Al2Cu (P-3m1), +4.5% biaxial strain in the (11-20) plane, other dimensions held
functional: PBEsol
mean nearest-neighbor separation: 2.619 Å
shortest center-to-vertex distance in the Cu coordination polyhedron: 2.619 Å
distance from Cu to its farthest first-shell neighbor: 2.939 Å

HfNb3O8 (Immm, No. 71), -0.8% equibiaxial strain in (001)
functional: r²SCAN
distance from Nb to its farthest first-shell neighbor: 2.141 Å
ε_zz (z normal to the (001) plane): 0.343 %

HfSiC2 (R3m, No. 160), +1.5% uniaxial deformation along [1-100], cell otherwise fixed
functional: r²SCAN
directional harmonic mean hole mass ⟨1/m_h*⟩⁻¹: 1.063 mₑ

Mg2CdZnO4 (P4/mmm, No. 123), -3% equibiaxial strain in (001)
functional: PBEsol
remark: without LO-TO splitting
highest phonon wavenumber at q = 0 (without LO–TO splitting): 632 cm^-1

HfSSe (P3m1), +4.5% shear strain between [1-100] and [11-20]
functional: PET-MAD-S 1.6+D3(BJ) (machine-learned potential)
strain energy per atom: 7.710 meV atom⁻¹
shear stress σ_s: 2.309 GPa

InGa2AlSb4 (R3m, No. 160), -3% [11-20] uniaxial strain
functional: PBEsol
strain energy per atom: 6.408 meV atom⁻¹
uniaxial stress σ (positive in tension): -2.291 GPa

TiCu (P3m1, No. 156)
functional: PBEsol
density of states N(E) averaged over approximately E_F ± 0.2 eV: 0.993 states/eV per atom

SnSiO4 (P2, No. 3), +1.5% [100] uniaxial strain
functional: PBEsol
distance from Si to its farthest first-shell neighbor: 1.651 Å
mean transverse strain ε_trans: -0.607 %